Calculated properties

Task: estimate the optB88-vdW result for SnGeSi10 [Pm] (remark: doubtful: it includes the strain energy of another functional's geometry).
Answer: energy of mixing from GeSi5 and SnSi5 in the Pm structure 4.594 meV/atom